Q: What does rVV10 give for S2Te2TiW in P-6m2, #187 (remark: without LO-TO splitting)?
A: The ω_max(Γ) is 345 cm⁻¹.

Q: What does PET-OMAD-S+D3(BJ) (machine-learned potential) give for Cd2S3SeZn2 in P1, #1?
A: The cell volume per atom is 21.1 Å³ per atom.

Task: estimate the r2SCAN+D3(BJ) result for CaF6Rb2Zn in Fm-3m, #225 (in the unit cell of Rb2CaCdF6).
Answer: static relative permittivity 11.1

Task: estimate the HSE06 hybrid DFT result for GaMoNi in I4mm, #107.
Answer: bulk elastic modulus 209 GPa